Computed values

At the level of a mean-field microkinetic model on RPBE//rev-vdW-DF2 (worse than guessing on published processes), thermal ALD of Ni2Al3 on Al-terminated Ni2Al3(10-11) from Ni(EtCp)2, then AlCl3, then H2 (doses: 10 Pa for 2 s then 100 Pa for 10 s then 100 Pa for 10 s, with 5 s purges) (remark: this model missed its lab check; the model has no sink for the precursor's carbon, so any that stays limits growth; no growth of Ni2Al3; that may be false, as this functional puts deposition too far uphill; not yet steady) shows a net Al atom uptake per ALD cycle at 300 °C of -0.024 atoms/nm² and a net Ni atom uptake per ALD cycle at 300 °C of -0.015 atoms/nm².
At the level of a mean-field microkinetic model on r²SCAN+rVV10//rev-vdW-DF2 (worse than guessing on published processes), thermal ALD of NiAl on Al-terminated NiAl(100) from Ni(dmap)2, then Al(N(CH3)2)3, then H2 (doses: 10 Pa for 2 s then 100 Pa for 10 s then 100 Pa for 10 s, with 5 s purges, dmap: 1-dimethylamino-2-propoxide) (remark: this model missed its lab check; growth from the precursor alone may be false; the precursor already loosens a ligand as it lands; the model has no sink for the precursor's carbon, so any that stays limits growth; saturation is unsure, as dense layers rebuild the surface; unlimited, CVD-like growth from an endless supply of gas, off the film's composition; not yet steady) shows a net Al atom uptake per ALD cycle at 400 °C of 390 atoms/nm² and a net Ni atom uptake per ALD cycle at 400 °C of 49000 atoms/nm².
At the level of a mean-field microkinetic model on r²SCAN+rVV10//rev-vdW-DF2 (worse than guessing on published processes), thermal ALD of IrAl on Al/Ir-terminated IrAl(110) from IrCp(CO)2, then Al(C2H5)3 (doses: 10 Pa for 2 s then 100 Pa for 10 s, with 5 s purges) (remark: this model missed its lab check; the model has no sink for the precursor's carbon, so any that stays limits growth; no growth of IrAl; that may be false, as this functional puts deposition too far uphill) shows a net Al atom uptake per ALD cycle at 100 °C of 0.00 atoms/nm² and a net Ir atom uptake per ALD cycle at 100 °C of 0.00 atoms/nm².
At the level of a mean-field microkinetic model on r²SCAN+rVV10//rev-vdW-DF2 (worse than guessing on published processes), thermal ALD of Al3Ti on Al-terminated Al3Ti(110) from Ti(N(CH3)2)3Cp, then AlI3, then H2 (doses: 10 Pa for 2 s then 100 Pa for 10 s then 100 Pa for 10 s, with 5 s purges) (remark: this model missed its lab check; the model has no sink for the precursor's carbon, so any that stays limits growth; no growth of Al3Ti, with solid AlN favoured; that may be false, as this functional puts deposition too far uphill) shows a net Al atom uptake per ALD cycle at 300 °C of 0.00 atoms/nm² and a net Ti atom uptake per ALD cycle at 300 °C of 0.00 atoms/nm².
According to a mean-field microkinetic model on r²SCAN+rVV10//rev-vdW-DF2 (worse than guessing on published processes), thermal ALD of ZrAl3 on Al-terminated D023-ZrAl3(110) from Zr(N(CH3)2)4, then Al(C2H5)3 (doses: 10 Pa for 2 s then 100 Pa for 10 s, with 5 s purges) (remark: this model missed its lab check; growth from the precursor alone may be false; the model has no sink for the precursor's carbon, so any that stays limits growth; saturation is unsure, as dense layers rebuild the surface; no growth of ZrAl3, with solid ZrC favoured; that may be false, as this functional puts deposition too far uphill; not yet steady) has a net Al atom uptake per ALD cycle at 200 °C of 0.0090 atoms/nm² and a net Zr atom uptake per ALD cycle at 200 °C of 0.00 atoms/nm².
According to a mean-field microkinetic model on optB88-vdW//rev-vdW-DF2 (worse than guessing on published processes), thermal ALD of CuAl2 on Al/Cu-terminated θ-CuAl2(101) from Cu(hfac)(vtms), then AlCl3, then H2 (doses: 10 Pa for 2 s then 100 Pa for 10 s then 100 Pa for 10 s, with 5 s purges, hfac: hexafluoroacetylacetonate, vtms: vinyltrimethylsilane, SiC5H12) (remark: this model missed its lab check; the precursor already loosens a ligand as it lands; the model has no sink for the precursor's carbon, so any that stays limits growth; saturation is unsure, as dense layers rebuild the surface; no growth of CuAl2, with solid AlF3 favoured; that may be false, as this functional puts deposition too far uphill; not yet steady) has a net Al atom uptake per ALD cycle at 300 °C of -0.030 atoms/nm² and a net Cu atom uptake per ALD cycle at 300 °C of 0.00 atoms/nm².